DFT results

Calculations on a Cl atom (bonded to Zr, and to 2 Hf of the surface) of intact adsorbed ZrCl4 on amorphous HfO2 surface with F at an areal density of 6.7 atoms/nm² (coverage 0.84 per nm²) with r²SCAN+rVV10 (remark: one small patch, and a learned potential made the glass; the surface is metastable, as it has a lower form; a bond of the surface opens) yield a chlorine–zirconium bond length of 2.60 Å, a closest Cl–Hf contact distance to the surface of 2.88 Å, a distance from Cl to the farthest surface Hf atom bonded to it of 2.93 Å and a height above the topmost non-hydrogen atom of the adsorbate-free surface of -1.2 Å.